At the r²SCAN+rVV10 level, a WSi2(101) (I4/mmm)/Al2O3(0001) (R-3c) junction shows a shortest distance across of 1.80 Å and an interface dipole of 1.26 eV.

According to r²SCAN+rVV10, a KF(100) (Fm-3m)/Cu3NbS4(110) (P-43m) junction, fit 2 has a shortest distance across of 1.93 Å.

According to r²SCAN+rVV10, a Sc2C(01-11) (P-3m1)/SiB3(010) (Imma) junction has a shortest distance across of 1.74 Å and an interface dipole of -1.95 eV.

According to r²SCAN+rVV10, a ZnS(110) (F-43m)/Cu3NbS4(110) (P-43m) junction has a shortest distance across of 2.19 Å.

According to r²SCAN+rVV10, Fm-3m Ag(110) on Fd-3m ZnGa2O4(110), fit 2 has a shortest distance across of 2.25 Å and an interface dipole of -0.750 eV.

According to r²SCAN+rVV10, P4/mmm MnIr(112) on Fm-3m CaS(100) has a shortest distance across of 2.35 Å and an interface dipole of 1.44 eV.

At the r²SCAN+rVV10 level, a TiSi2(010) (Cmcm)/LiF(100) (Fm-3m) junction shows a shortest distance across of 2.29 Å and an interface dipole of 1.86 eV.

At the r²SCAN+rVV10 level, P63/mmc Ti(0001) on R-3m Ca2AsI(0001) shows a shortest distance across of 2.72 Å and an interface dipole of 0.580 eV.